DFT results

Crystal & Space group & Functional & Calculated minimum direct band gap (G0W0+SOC) [eV] & Calculated E_g,dir − E_g (G0W0+SOC) [eV] \\
\hline
Zn(NH3)CN2 & P212121, #19 & G₀W₀@r²SCAN (with r²SCAN's spin-orbit coupling added) & 5.68 & 0.05 \\
Mo2SBr2 & Cmcm & G₀W₀@r²SCAN (with r²SCAN's spin-orbit coupling added) & 1.77 & 0.00 \\
AgReO4 & I41/a & G₀W₀@r²SCAN (with r²SCAN's spin-orbit coupling added) & 3.89 & 0.15 \\
Na2LiAuTe2 & Ibam & G₀W₀@r²SCAN (with r²SCAN's spin-orbit coupling added) & 3.60 & 0.33 \\
chalcopyrite MgSiP2 & I-42d & G₀W₀@r²SCAN & 2.32 & 0.00 \\
CdGa2Ge2Te2Cl2 & P-3m1, #164 & G₀W₀@r²SCAN (with r²SCAN's spin-orbit coupling added) & 1.58 & 0.00 \\
thallium(I) orthophosphate (Tl3PO4) & P-3, #147 & G₀W₀@r²SCAN (with r²SCAN's spin-orbit coupling added) & 4.33 & 0.28 \\
wurtz-stannite Li2CdGeS4 & - & G₀W₀@r²SCAN (with r²SCAN's spin-orbit coupling added) & 4.08 & 0.00 \\